First-principles data

methylated amorphous SiO2 (a model of SiOCH), with 2.8 Si-CH3 and 1.4 OH per nm², reaction O-H* + EtI → O-C2H5* + HI (EtI = iodoethane), 1.45 nm² cell
functional: optB88-vdW//r²SCAN+rVV10
remark: r2SCAN+rVV10 missed its lab check on barriers; one patch of a glass that a learned potential made; the slab may have a lower form
activation barrier (from the adsorbed state): 2.06 eV
transition-state energy (relative to the separated reactants): 1.33 eV